First-principles data

Compound & Case & Theory & Remark & Result \\
\hline
amorphous HfO2 with 6.7 OH per nm² & surface O atom (bonded to 2 H and Hf; donating an H bond to F; 0.4 Å above the adsorbate-free surface's top heavy atom) beside intact adsorbed MoF6, coverage 0.84 per nm² & PBEsol ΔSCF on r2SCAN+rVV10 geometries & its lab check passed, but had no case like this; one small patch, and a learned potential made the glass; partly dissociated, with a bond stretched by over 18%; a bond of the surface opens & O 1s binding energy (referenced to the vacuum level of the adsorbate-free surface, calibrated to one measured line) 538.65 eV; O 1s binding energy shift relative to the substrate peak 4.13 eV \\
low-cristobalite SiO$_{2}$ (101) facet terminated by single silanols at 4.9/nm² & O atom (in a molecule with no bond to the surface; bonded to H and C; donating an H bond to O) of intact adsorbed HCOOH, coverage 0.61 per nm² & HSE06 ΔSCF on r2SCAN+rVV10 geometries & its lab check passed, but had no case like this & O 1s binding energy (referenced to the vacuum level of the adsorbate-free surface, calibrated to one measured line) 539.94 eV; O 1s binding energy shift relative to the substrate peak 1.99 eV \\
hydroxylated α-Al2O3(0001), with 15.3 bridging OH per nm² & surface O atom (bonded to 2 Al, and to Al of the adsorbate; accepting an H bond from O; level with the adsorbate-free surface's top heavy atom; one of 2 alike) beside the adsorbed product of the step O-H* + O-AlEt2* → (O)2AlEt* + C2H6 (earlier: AlEt3 monomer binds at O-H and loses Et as C2H6), coverage 0.73 per nm² & r2SCAN ΔSCF on r2SCAN+rVV10 geometries & its lab check passed, but had no case like this; the product may have lower forms & O 1s binding energy (referenced to the vacuum level of the adsorbate-free surface, calibrated to one measured line) 533.91 eV; O 1s binding energy shift relative to the substrate peak -0.33 eV; O 1s initial-state shift vs. the substrate line -0.64 eV; core-hole screening contribution to the O 1s BE shift relative to the substrate signal 0.31 eV \\